| compound | theory | separation work [J/m2] | d_min (film–substrate) [Å] | interface dipole potential step ΔV [eV] |
|---|---|---|---|---|
| AlInP₂ (112) [zincblende (110)] with a GdTaO₄ (001) overlayer | r²SCAN+rVV10 | 1.13 | 1.78 | -0.832 |
| cubic CdS (110) with a SnF₄ (001) overlayer, coincidence cell 2 | r²SCAN+rVV10 | 0.338 | 2.43 | 0.572 |